r²SCAN+rVV10 run on Cd7Sb2Te4 (P42/nmc), (001) slab finished: surface energy = 0.44 J/m2